N_O in a-In2O3 (site: O, original bonds: In 2.09/2.14/2.21/2.27 Å, Fermi level: CBM, reference states: ½N2 and ½O2) was studied in r2SCAN (remark: a learned potential made the glass; not checked against measurements, and a related check on crystals missed; one site in one model), where its energy required to form the defect in charge state +1 equals 5.09 eV and its energy required to form the defect in charge state -1 equals 4.74 eV.

the second intermediate in the aqueous cleavage of the Ge-Ge bond of GeH3-GeH3 (a cluster model of germanium) by F⁻ (3 further explicit waters, etchant at 1 mol/L, direct path with no adduct; at this point: with the bond broken and a new group on the center) was studied in B3LYP-D4/C-PCM, where its Ge–Ge distance to the leaving group equals 4.344 angstrom.

Within G₀W₀@r2SCAN + r2SCAN relaxation energies, interstitial Au in ZnInGaO4 in R3m (remark: a lower state may be missing; the guest may have taken a host atom's site; spin-orbit coupling matters here, and is left out; less sure for a partly filled d or f shell; an unsure finite-size correction; the host's gap may be too narrow; not converged with the cell's size; not checked against measurements) is found to have an ε(3+/+) − Ev of 0.93 eV.

the TiI4* + SiI3* → TiI3* + SiI4* step on the (111) surface of C54-phase TiSi2 with Si termination was studied in harmonic transition-state theory on rev-vdW-DF2 (remark: this method missed its lab check on barriers; close to its periodic image, so may depend on the cell's size), where its log10 of the forward reaction rate per site in s⁻¹ at unit coverages and 200 °C equals 4.0, its log10 of the forward reaction rate per site in s⁻¹ at unit coverages and 300 °C equals 5.5, its log10 of the forward reaction rate per site in s⁻¹ at unit coverages and 400 °C equals 6.6 and its common logarithm of the rate constant of the back reaction in s⁻¹ per site, at 300 °C and unit coverages equals 10.8.

A Zn atom (bonded to 4 O; 3.88 Å from the defect) at an O vacancy (charge +2; the missing O was bonded to 2 In and 2 Zn; nearest metals Zn at 2.4 Å, In at 2.4 Å, In at 2.4 Å, Zn at 2.9 Å and Zn at 3.4 Å) in amorphous In-Ga-Zn oxide (In:Ga:Zn = 1:1:4) was studied in HSE06 on r2SCAN geometries (remark: such values missed their lab check; a learned potential made the glass; the sign means little, as η is near 1), where its QCC C_Q for Zn-67 equals -17.5 MHz.

the gas-phase reaction Al(iPr-amd)Cl2 → Al(CH3)Cl2 + CH3CH(CH3)NCNCH(CH3)CH3 (iPr-amd: N,N'-diisopropylacetamidinate) was studied in optB88-vdW//PBE0-D3(BJ) (remark: not checked against measurements), where its 298 K enthalpy of reaction equals 263.1 kJ mol⁻¹.

the solution-phase reaction HF + SiH(NH2)2(SiH3) → SiHF(NH2)2 + SiH4 (solvent: water) (non-ionized species at 1 mol·L⁻¹ in pure water, solvent not modeled explicitly) was studied in PBE0-D3(BJ)/SMD//B3LYP-D4 (remark: checked against only a few measurements; the continuum hydrates HF too weakly), where its ΔrG(25 °C) equals -146.0 kJ mol⁻¹.

Within PBE0-D3(BJ) on r2SCAN+rVV10 geometries, the reaction Al-N + H2O → Al-OH + H-N of one molecule with one Al-N bond in amorphous Al3O3N (at one 1.87 Å bond picked for a low transition state, with the attacked Al bonded to 3 O and 1 N, and the leaving N to 4 Al at angles of 87°, 116° and 129° to the bond) (remark: a learned potential made the glass; the attacked bond doesn't fully break) is found to have a calculated band gap Eg at Γ for the transition structure of 5.58 eV and a calculated supercell band gap at Γ in the product state of 5.58 eV.